{"formula": "BaCaTi2O6", "sg": "Fm-3m", "case": "+1.5% biaxial strain in the (111) plane, other dimensions held", "xc": "optB88-vdW", "remark": "doubtful: the result may have an error that comes from the set-up or the analysis", "hole mass (harmonic mean over directions) [m_e]": 1.255}
{"formula": "Sc2GaAlSe6", "sg": "Cm, No. 8", "xc": "r2SCAN", "electron effective mass [m_e]": 0.33}
{"formula": "YOI", "sg": "P4/nmm, No. 129", "xc": "PBE+D3(BJ)", "static dielectric constant": 13.0}
{"formula": "Al4NPAs2", "sg": "Cm", "xc": "r2SCAN", "hole mass (harmonic mean over directions) [m_e]": 0.374}
{"formula": "Ga5AlN4P2", "sg": "Cm", "xc": "PBE", "volume [Å³/atom]": 14.3}
{"formula": "MgCoAu", "sg": "Amm2", "case": "at 2.5 GPa", "xc": "PBEsol", "magnetic moment [μB/atom]": 0.48}
{"formula": "Zr6NiTe2", "sg": "P-62m, No. 189", "case": "-2.4% biaxial strain in (10-10), no Poisson relaxation", "xc": "LDA", "density of states within about 0.2 eV of the Fermi level [states/eV per atom]": 0.605, "energy relative to the unstrained cell [meV/atom]": 23.65, "mean in-plane stress, positive in tension [GPa]": -8.224}
{"formula": "ScSbSeTe2", "sg": "R3m, No. 160", "case": "(0001) plane strained biaxially by -2%", "xc": "PBE+D3(BJ)", "energy relative to the unstrained cell [meV/atom]": 6.286, "mean in-plane stress, positive in tension [GPa]": -1.838}
{"formula": "MoO3-II", "sg": "P21/m", "xc": "GW (G₀W₀@PBEsol)", "calculated band gap [eV]": 3.20, "experimental value": "MoO3 (α, orthorhombic): band gap = 3.0 eV (bulk, approximate value)"}
{"formula": "β-Si3N4", "case": "under an applied pressure of 5 GPa", "xc": "r2SCAN", "calculated smallest direct gap [eV]": 5.271, "experimental value": "Si3N4 (c (cubic), Fd-3m) at ambient pressure: band gap = 4.8 eV"}
{"formula": "NaSbF6", "sg": "Fm-3m, No. 225", "case": "uniaxially strained by -0.8% along [110]", "xc": "r2SCAN", "remark": "doubtful", "hole mass (harmonic mean over directions) [m_e]": 5.378}
{"formula": "Y6FeNi", "sg": "Pmc21, No. 26", "xc": "PBE", "magnetic moment [μB/atom]": 0.01}